Computed values

Compound; Space group; System; Functional; Remark; Result
InAl3Sb4; #26; -; r2SCAN; -; cell volume per atom 30.8 Å^3/atom
Al6CrO12; #148; -; r2SCAN+rVV10; -; magnetization M 0.00 μB/atom
Er2RhB6; #55; -; r2SCAN; -; enthalpy of formation -0.74 eV atom⁻¹
Ac2Ti3O9; #164; -; the study of doping limits (r2SCAN, against HSE06's band edges); -; p-type Fermi-level pinning energy above the valence-band maximum 2.28 eV
CuAlSi2P4; #121; neutral missing Cu atom, under copper-rich conditions; r2SCAN; -; defect formation energy 1.65 eV
Ti29O14N21; #148; -; r2SCAN; -; enthalpy of formation -2.35 eV atom⁻¹
TaO(AsO4); #92; -; DD-r2SCANH with spin-orbit coupling; -; calculated bandgap 6.57 eV
ZnSbO3F; #29; -; r2SCAN+rVV10; -; magnetization M 0.00 μB/atom
Zr5TaC6; #164; -; r2SCAN; -; cell volume per atom 12.7 Å^3/atom
Cu16In8Al8SnS31; #1; -; r2SCANh; -; calculated bandgap 0.85 eV
W3MoC4; #187; Cu at infinite dilution; r2SCAN; -; "solution enthalpy ΔH_sol of copper 4.11 eV; heat of solution of copper at its solubility limit 4.11 eV; misfit volume of Cu -0.7 Å^3; change in heat of solution ΔH_sol on going from the elemental reference to saturation 0.00 eV"
(10-10)-oriented LaNi2 surface; #194; spin-paired calculation; r2SCAN; -; E_vac − EF 2.67 eV
Tl5Ir3O14; R-3m; (11-20) surface; r2SCAN; -; surface energy 1.12 J/m²
(001)-oriented InNHCl surface; #6; -; r2SCAN+rVV10; -; "IE (semilocal DFT) 7.60 eV; electron affinity (semilocal DFT) 7.08 eV"
Ba2NiIrO6; #139; -; r2SCAN+U; -; calculated bandgap 0.43 eV
MnBrCl; #59; -; HSE06; -; calculated smallest valence-to-conduction band separation at the same k-point 4.99 eV
PbLa2S4; #122; -; r2SCAN+rVV10; -; enthalpy of formation -2.01 eV atom⁻¹
Li7RuBi; #156; -; PBEsol; -; magnetization M 0.00 μB/atom
ScTiC2; #141; interstitial H atom; r2SCAN; in a cell of 16 atoms; "E_bind (single H interstitial) 0.20 eV; relaxation volume of one H interstitial 2.5 Å^3"
Y2SiBr2; P-3m1; -; HSE06; -; "calculated smallest valence-to-conduction band separation at the same k-point 0.86 eV; calculated energy gap including spin-orbit interaction 0.36 eV"
Zn4TeSeS2; #82; -; HSE06; -; calculated bandgap 2.56 eV
TaNbC; #62; -; r2SCAN; -; magnetization M 0.00 μB/atom
KBa16Bi7In7IO48; F-43m; -; r2SCANh; -; cell volume per atom 15.2 Å^3/atom
(100)-oriented Zn4Ta2O9 surface; #15; -; r2SCAN; -; surface energy 0.73 J/m²